Crystal; Method; Remark; Reaction energy (each species adsorbed separately) [eV]
the reaction cyclo[CH2CHCHCHCHCHCHCH]* → cyclo[CCHCH2CHCHCHCHCH]* + H* on Rh(100); r²SCAN+rVV10//rev-vdW-DF2; not checked against measurements; 0.16
COOH(a) → CO2(a) + H(a) on the Ir(100) facet; rev-vdW-DF2; not checked against measurements; 0.23